formula  case  method  remark  result
neutral B atom interacting with a neutral Ti atom in vacuum  lowest electronic state found, relative to the separate atoms  scalar-relativistic LDA  not checked against measurements  interaction energy (0.1 Å apart) 8153.9 eV; interaction energy (0.125 Å apart) 5731.2 eV; interaction energy (0.15 Å apart) 4235.5 eV; interaction energy (0.2 Å apart) 2515.3 eV; interaction energy (0.25 Å apart) 1586.6 eV; interaction energy (0.3 Å apart) 1046.1 eV
neutral P atom interacting with a neutral Y atom in vacuum  lowest electronic state found, relative to the separate atoms  scalar-relativistic LDA  not checked against measurements  interaction energy (1.8 Å apart) -0.127 eV; interaction energy (2 Å apart) -3.189 eV; interaction energy (2.2 Å apart) -4.253 eV
neutral N atom interacting with a neutral Ba atom in vacuum  lowest electronic state found, relative to the separate atoms  scalar-relativistic LDA  not checked against measurements  interaction energy (0.2 Å apart) 7155.3 eV; interaction energy (0.25 Å apart) 4405.7 eV; interaction energy (0.3 Å apart) 2904.0 eV; interaction energy (0.35 Å apart) 2020.9 eV; interaction energy (0.4 Å apart) 1450.9 eV; interaction energy (0.45 Å apart) 1055.1 eV
isolated neutral Pd–Pd atom pair  lowest electronic state found, relative to the separate atoms  scalar-relativistic LDA  not checked against measurements  interaction energy (0.35 Å apart) 8344.7 eV; interaction energy (0.4 Å apart) 5714.8 eV; interaction energy (0.45 Å apart) 4081.1 eV; interaction energy (0.5 Å apart) 3014.5 eV; interaction energy (0.6 Å apart) 1716.7 eV; interaction energy (0.7 Å apart) 983.4 eV
neutral O atom interacting with a neutral Ge atom in vacuum  lowest electronic state found, relative to the separate atoms  scalar-relativistic r2SCAN  not checked against measurements  interaction energy (0.45 Å apart) 700.3 eV; interaction energy (0.5 Å apart) 508.8 eV; interaction energy (0.6 Å apart) 284.8 eV; interaction energy (0.7 Å apart) 169.3 eV; interaction energy (0.8 Å apart) 102.6 eV; interaction energy (0.9 Å apart) 58.67 eV
neutral Pd atom interacting with a neutral W atom in vacuum  lowest electronic state found, relative to the separate atoms  scalar-relativistic CCSD(T)  not checked against measurements; lacks spin-orbit coupling, which matters here  interaction energy (1.1 Å apart) 143.6 eV; interaction energy (1.2 Å apart) 87.97 eV; interaction energy (1.3 Å apart) 53.55 eV; interaction energy (1.4 Å apart) 32.18 eV; interaction energy (1.5 Å apart) 18.85 eV; interaction energy (1.6 Å apart) 10.66 eV
neutral N atom interacting with a neutral Ta atom in vacuum  lowest electronic state found, relative to the separate atoms  scalar-relativistic ωB97M-V  not checked against measurements; lacks spin-orbit coupling, which matters here  interaction energy (0.8 Å apart) 132.7 eV; interaction energy (0.9 Å apart) 74.42 eV; interaction energy (1 Å apart) 40.56 eV; interaction energy (1.1 Å apart) 20.75 eV; interaction energy (1.2 Å apart) 8.780 eV; interaction energy (1.3 Å apart) 1.422 eV
an isolated pair of neutral Zn and Pb atoms  lowest electronic state found, relative to the separate atoms  scalar-relativistic PBE0  not checked against measurements  interaction energy (0.8 Å apart) 529.9 eV; interaction energy (0.9 Å apart) 329.8 eV; interaction energy (1 Å apart) 208.7 eV
neutral Cu atom interacting with a neutral Pd atom in vacuum  lowest electronic state found, relative to the separate atoms  scalar-relativistic LDA  not checked against measurements  interaction energy (1.3 Å apart) 30.58 eV; interaction energy (1.4 Å apart) 17.97 eV; interaction energy (1.5 Å apart) 9.987 eV; interaction energy (1.6 Å apart) 4.952 eV; interaction energy (1.8 Å apart) -0.131 eV; interaction energy (2 Å apart) -1.926 eV